Simulation summary

GaAl3P2As2 [Pm] by r²SCAN+rVV10 -> theoretical maximum gap around the Fermi energy 1.650 eV, theoretical HOMO-LUMO energy gap ΔEHL 1.650 eV